Within PBE0, MgLaCdIn (F-43m) is found to have a mean atomic volume of 26 A^3/atom.

Cs2MoO2S2 (C2/c) was studied in DFT (PBEsol), where its mean atomic volume equals 28 A^3/atom.

KRbPt2F12 (R-3m) was studied in DFT (PBEsol), where its mean atomic volume equals 16 A^3/atom.

Within DFT (r2SCAN), Sc2SbS (Pnma) is found to have a mean atomic volume of 22 A^3/atom.